Calculated properties

When Y4As2Te3 (P-6m2) is calculated with GGA-PBEsol, the formation energy is -0.97 eV atom⁻¹.
We ran GGA-PBE on ordered GeS0.5Se0.5 (R-3m) and found that its formation energy is -0.22 eV atom⁻¹.
When HfTaO4 (Cmmm) is calculated with MACE-MPA-0 (machine-learned potential), the formation energy is -3.19 eV atom⁻¹.
When Cs2AgAuI3Cl3 (Amm2) (Amm2 atomic arrangement with 67% mixed pairs) is calculated with PET-OMat-S+D3(BJ) (machine-learned potential), the formation energy is -1.15 eV atom⁻¹.
When Fe3Co (Pmm2) is calculated with GGA-PBEsol, the formation energy is 0.03 eV atom⁻¹.
When WMoO6 (P4/nmm) (P4/nmm order with 100% unlike pairs) is calculated with GGA-PBEsol, the formation energy is -2.08 eV atom⁻¹.
When BN (F-43m) is calculated with MS2 (remark: doubtful: it includes the strain energy of another functional's geometry), the formation energy is -1.30 eV atom⁻¹. As measured, it has a formation enthalpy of -266.1 kJ/mol (cubic (c-BN), 298 K).
When Hf2ZrSnO8 (R3m) is calculated with SevenNet-l3i5 (machine-learned potential), the formation energy is -2.89 eV atom⁻¹.